Computed values

1. BiGaCl6 in Cm: rev-vdW-DF2 ΔH_f -1.15 eV/atom